- Ti2SrBaO6 [Fm-3m, no. 225]: PW91 (remark: doubtful: the cell and its end members may not have kept one structure) SrTiO3–BaTiO3 mixing energy (Pm-3m endmembers as reference) 6.673 meV per atom